Formula & Theory & Remark & Result \\
\hline
Se/1H-WS$_2$ (one Se atom, free-standing monolayer, one top-side V_S) & rev-vdW-DF2 on r2SCAN+rVV10 geometries & barely checked against measurements & energy relative to an adatom on the pristine sheet (at its deepest site) -3.87 eV \\
one Mo atom on free-standing monolayer 1H-MoS2 with two neighbouring empty S columns & rev-vdW-DF2 on r2SCAN+rVV10 geometries & the same calculation in r2SCAN+rVV10 missed its lab check & energy relative to an adatom on the pristine sheet (at the transition state for passing through) -2.11 eV \\
single Br atom on free-standing nanoporous graphene (one hexagon of six C atoms removed, 6 pore-edge atoms substituted by O) & RPBE-D3(0) on r2SCAN+rVV10 geometries & barely checked against measurements & energy relative to an adatom on the pristine sheet (at its deepest site) -0.11 eV \\